Computed values

amorphous In-Ga-Zn oxide (In:Ga:Zn = 5:1:3), O atom (bonded to 2 In and 2 Zn; 2.92 Å from the defect) at interstitial H (charge -1; as H on metal; nearest metals In at 1.8 Å, In at 2.3 Å, In at 2.4 Å, Zn at 2.7 Å and In at 3.4 Å) | LAK on r²SCAN geometries (remark: such values missed their lab check; a learned potential made the glass; usually not the lowest form at this charge; includes a lasting rearrangement of the glass) | C_Q(¹⁷O) 1.51 MHz
amorphous multicomponent oxide with In, Ga and Zn cations in a mole ratio of 10:1:1, O atom (bonded to 2 In and 1 Ga; 3.95 Å from the defect) at interstitial H (charge -1; as H on metal; nearest metals In at 1.7 Å, In at 2.2 Å, Zn at 2.3 Å, Zn at 3.4 Å and In at 3.5 Å) | HSE06 on r²SCAN geometries (remark: such values missed their lab check; a learned potential made the glass; usually not the lowest form at this charge; includes a lasting rearrangement of the glass) | C_Q(¹⁷O) 3.83 MHz
amorphous In-Ga oxide (In:Ga = 1:1), O atom (bonded to 2 In and 1 Ga; 3.81 Å from the defect) at an O vacancy (charge 0; the missing O was bonded to 4 In; nearest metals In at 1.7 Å, In at 2.1 Å, In at 2.5 Å, In at 2.6 Å and Ga at 3.8 Å) | r2SCAN (remark: such values missed their lab check; a learned potential made the glass; includes a lasting rearrangement of the glass) | C_Q(¹⁷O) -3.84 MHz | EFG tensor asymmetry 0.77
InGaZnO₄ (amorphous, low density, 4.75 g/cm³), O atom (bonded to 1 In, 1 Ga and 1 Zn; 2.78 Å from the defect) at interstitial H (charge -1; as H on metal; nearest metals In at 1.8 Å, Ga at 2.8 Å, In at 3.1 Å, In at 3.1 Å and Zn at 3.2 Å) | HSE06 on r²SCAN geometries (remark: such values missed their lab check; a learned potential made the glass; usually not the lowest form at this charge) | C_Q(¹⁷O) 5.36 MHz
amorphous multicomponent oxide with In, Ga and Zn cations in a mole ratio of 5:1:6, O atom (of a hydroxyl; neighbours Zn at 2.03 Å (which has 4 O), In at 2.25 Å (6 O), In at 2.33 Å (6 O); H at 0.971 Å; 0.97 Å from the defect) at interstitial H (charge +1; as a hydroxyl; nearest metals Zn at 2.4 Å, Zn at 2.6 Å, In at 2.7 Å, In at 2.9 Å and Zn at 3.0 Å) | LAK on r²SCAN geometries (remark: such values missed their lab check; a learned potential made the glass) | C_Q(¹⁷O) -6.87 MHz | EFG tensor asymmetry 0.12
amorphous multicomponent oxide with In, Ga and Zn cations in a mole ratio of 2:1:1, O atom (bonded to 3 In at 2.01 to 2.13 Å), defect-free, melt-quenched sample 7 | r²SCAN with semicore states (remark: such values missed their lab check; a learned potential made the glass) | C_Q(¹⁷O) 4.77 MHz
amorphous oxide of In and Ga in the atomic ratio 3:1, O atom (bonded to 4 In at 2.10 to 2.32 Å), defect-free, melt-quenched sample 2 | r2SCAN (remark: such values missed their lab check; a learned potential made the glass) | C_Q(¹⁷O) 3.76 MHz | EFG tensor asymmetry 0.51
amorphous multicomponent oxide with In, Ga and Zn cations in a mole ratio of 1:3:6, O atom (bonded to 1 In and 3 Zn at 1.96 to 2.23 Å), defect-free, melt-quenched sample 2 | HSE06 on r²SCAN geometries (remark: such values missed their lab check; a learned potential made the glass) | C_Q(¹⁷O) -2.81 MHz
amorphous In-Ga-Zn oxide (In:Ga:Zn = 1:3:2), O atom (bonded to 2 In and 2 Ga; 3.89 Å from the defect) at an O vacancy (charge 0; the missing O was bonded to 2 In, 1 Ga and 1 Zn; nearest metals In at 1.8 Å, In at 1.9 Å, Ga at 2.2 Å, Zn at 2.5 Å and Ga at 3.6 Å) | HSE06 on r²SCAN geometries (remark: such values missed their lab check; a learned potential made the glass) | C_Q(¹⁷O) 2.00 MHz
amorphous-phase In₂O₃, O atom (neighbours In at 2.08 Å (which has 5 O), In at 2.15 Å (6 O), In at 2.15 Å (6 O); 3.3 Å from the defect) at an O vacancy holding one H (charge +1; as H on metal; the missing O was bonded to 3 In; nearest metals In at 2.3 Å, In at 2.7 Å, In at 2.8 Å, In at 2.8 Å and In at 3.6 Å) | r2SCAN (remark: such values missed their lab check; a learned potential made the glass) | C_Q(¹⁷O) 5.56 MHz | EFG tensor asymmetry 0.34
amorphous multicomponent oxide with In, Ga and Zn cations in a mole ratio of 3:1:2, O atom (bonded to 1 In, 1 Ga and 1 Zn; to 1 In, 1 Ga and 2 Zn without the defect; 3.50 Å from the defect) at interstitial H (charge -1; as a hydroxyl; nearest metals Zn at 2.5 Å, Ga at 2.9 Å, In at 2.9 Å, Ga at 2.9 Å and In at 3.0 Å) | LAK on r²SCAN geometries (remark: such values missed their lab check; a learned potential made the glass; it may ionize in a larger cell; metals trap two of the electrons, and in HSE06 such forms are almost never as stable as charge +1) | C_Q(¹⁷O) -3.01 MHz
amorphous In-Zn oxide (In:Zn = 1:5), O atom (bonded to 1 In and 3 Zn at 1.99 to 2.16 Å), defect-free, quenched sample 1 | r2SCAN (remark: such values missed their lab check; a learned potential made the glass) | C_Q(¹⁷O) 4.01 MHz | EFG tensor asymmetry 0.57
amorphous multicomponent oxide with In, Ga and Zn cations in a mole ratio of 2:2:1, O atom (bonded to 1 In, 1 Ga and 2 Zn; 3.93 Å from the defect) at interstitial H (charge -1; as H on metal; nearest metals Zn at 1.6 Å, In at 2.3 Å, In at 2.6 Å, Ga at 3.4 Å and In at 3.6 Å) | r2SCAN (remark: such values missed their lab check; a learned potential made the glass; usually not the lowest form at this charge) | C_Q(¹⁷O) -3.61 MHz | EFG tensor asymmetry 0.17
amorphous oxide of In and Zn in the atomic ratio 1:1, O atom (bonded to 3 In and 1 Zn at 2.04 to 2.41 Å), defect-free, melt-quenched sample 4 | HSE06 on r²SCAN geometries (remark: such values missed their lab check; a learned potential made the glass) | C_Q(¹⁷O) -1.59 MHz
amorphous In-Ga-Zn oxide (In:Ga:Zn = 4:2:3), O atom (neighbours Zn at 2.00 Å (which has 5 O), In at 2.10 Å (4 O), In at 2.30 Å (5 O), In at 2.31 Å (5 O); 2.6 Å from the defect) at an O vacancy (charge 0; the missing O was bonded to 1 In, 1 Ga and 1 Zn; nearest metals Ga at 1.6 Å, Zn at 1.7 Å, In at 2.3 Å, In at 3.0 Å and Zn at 3.1 Å) | r2SCAN (remark: such values missed their lab check; a learned potential made the glass) | C_Q(¹⁷O) -3.29 MHz | EFG tensor asymmetry 0.33
amorphous In-Ga-Zn oxide (In:Ga:Zn = 4:1:1), O atom (bonded to 1 In, 1 Ga and 2 Zn at 1.92 to 2.18 Å), defect-free, quenched sample 3 | r²SCAN with semicore states (remark: such values missed their lab check; a learned potential made the glass) | C_Q(¹⁷O) -1.85 MHz
amorphous-phase Ga₂O₃, O atom (bonded to 3 Ga; 3.90 Å from the defect) at interstitial H (charge -1; as a hydroxyl; nearest metals Ga at 2.4 Å, Ga at 2.6 Å, Ga at 2.7 Å, Ga at 2.8 Å and Ga at 2.9 Å) | r2SCAN (remark: such values missed their lab check; a learned potential made the glass; metals trap two of the electrons, and in HSE06 such forms are almost never as stable as charge +1; includes a lasting rearrangement of the glass) | C_Q(¹⁷O) 5.05 MHz | EFG tensor asymmetry 0.47
amorphous multicomponent oxide with In, Ga and Zn cations in a mole ratio of 1:1:4, O atom (bonded to 1 In and 3 Zn; 3.83 Å from the defect) at interstitial H (charge +1; as a hydroxyl; nearest metals Zn at 2.3 Å, Ga at 2.5 Å, Zn at 2.5 Å, In at 2.6 Å and Zn at 2.9 Å) | r2SCAN (remark: such values missed their lab check; a learned potential made the glass; includes a lasting rearrangement of the glass) | C_Q(¹⁷O) 1.89 MHz | EFG tensor asymmetry 0.32
amorphous multicomponent oxide with In, Ga and Zn cations in a mole ratio of 3:1:1, O atom (bonded to 3 In and 1 Ga; 3.84 Å from the defect) at interstitial H (charge -1; as H on metal; nearest metals Ga at 1.6 Å, Ga at 2.1 Å, Ga at 3.1 Å, In at 3.2 Å and In at 3.2 Å) | HSE06 on r²SCAN geometries (remark: such values missed their lab check; a learned potential made the glass; usually not the lowest form at this charge) | C_Q(¹⁷O) -3.18 MHz
amorphous multicomponent oxide with In, Ga and Zn cations in a mole ratio of 2:3:1, O atom (bonded to 2 Ga and 1 Zn at 1.83 to 2.24 Å), defect-free, melt-quenched sample 2 | LAK on r²SCAN geometries (remark: such values missed their lab check; a learned potential made the glass) | C_Q(¹⁷O) 4.61 MHz
amorphous oxide of In and Zn in the atomic ratio 1:3, O atom (bonded to 4 Zn; 3.34 Å from the defect) (the higher in coupling of 2 such) at an O vacancy (charge 0; the missing O was bonded to 1 In and 3 Zn; nearest metals Zn at 1.7 Å, Zn at 1.8 Å, In at 2.0 Å, Zn at 2.4 Å and In at 3.3 Å) | LAK on r²SCAN geometries (remark: such values missed their lab check; a learned potential made the glass) | C_Q(¹⁷O) 2.09 MHz
amorphous oxide of In and Zn in the atomic ratio 2:1, O atom (bonded to 1 In and 2 Zn; to 1 In and 3 Zn without the defect; 2.89 Å from the defect) at interstitial H (charge +1; as a hydroxyl; nearest metals In at 2.6 Å, In at 2.6 Å, Zn at 2.7 Å, Zn at 2.8 Å and Zn at 3.0 Å) | r2SCAN (remark: such values missed their lab check; a learned potential made the glass; includes a lasting rearrangement of the glass) | C_Q(¹⁷O) 4.02 MHz | EFG tensor asymmetry 0.54
amorphous multicomponent oxide with In, Ga and Zn cations in a mole ratio of 2:1:3, O atom (bonded to 2 In and 1 Zn; to 2 In and 2 Zn without the defect; 3.15 Å from the defect) at an O vacancy holding one H (charge +1; as H on metal; the missing O was bonded to 1 In, 1 Ga and 2 Zn; nearest metals Ga at 1.8 Å, Zn at 2.0 Å, Zn at 2.4 Å, In at 2.6 Å and Zn at 3.5 Å) | HSE06 on r²SCAN geometries (remark: such values missed their lab check; a learned potential made the glass) | C_Q(¹⁷O) 4.04 MHz
amorphous multicomponent oxide with In, Ga and Zn cations in a mole ratio of 1:2:1, O atom (bonded to 2 In and 1 Ga; 3.17 Å from the defect) at interstitial H (charge -1; as a hydroxyl; nearest metals Ga at 2.4 Å, In at 2.5 Å, Ga at 3.0 Å, In at 3.3 Å and Ga at 3.3 Å) | HSE06 on r²SCAN geometries (remark: such values missed their lab check; a learned potential made the glass; metals trap two of the electrons, and in HSE06 such forms are almost never as stable as charge +1; includes a lasting rearrangement of the glass) | C_Q(¹⁷O) 5.30 MHz
amorphous In-Zn oxide (In:Zn = 5:1), O atom (bonded to 2 In and 2 Zn at 1.98 to 2.34 Å), defect-free, quenched sample 1 | HSE06 on r²SCAN geometries (remark: such values missed their lab check; a learned potential made the glass) | C_Q(¹⁷O) 3.03 MHz